Computed values

crystal & space group & functional & opposite-spin valence band edge below the VBM [eV] & conduction band edge splitting ΔEc between spin channels [eV] \\
\hline
monoclinic RbCuIrBr₆ & C2, #5 & r2SCAN+rVV10 & 0.13 & 1.87 \\
EuGaTeO6 & P312 & r²SCAN & 0.33 & 3.25 \\
monoclinic K₂UPuN₄ & P2/m, #10 & r²SCAN & 0.70 & 0.11 \\
CuS2O6F2 & P-1 & r2SCAN+U+rVV10 & 0.13 & 3.69 \\
LiUBr5 & C2/c & r2SCAN+U & 0.64 & 1.03 \\
rhombohedral GdAlCO & R-3m, #166 & r²SCAN & 0.45 & 0.47 \\
monoclinic C₆H₄Cl₂CuN₂ & P2₁/c, #14 & r2SCAN+rVV10 & 0.14 & 1.15 \\
3c-Fe₇Se₈ & - & r²SCAN & 0.00 & 0.13 \\
Ce3GaS6 & Cmc21 & r²SCAN & 1.54 & 0.35 \\
NiTiO3 & P1 & r2SCAN+U & 0.25 & 0.06 \\
triclinic Li₅Ni₃Sn₂O₁₀ & P-1, #2 & r2SCAN+U & 0.62 & 2.18 \\
Li2ScNpSe4 & P2/m & r²SCAN & 1.63 & 0.23 \\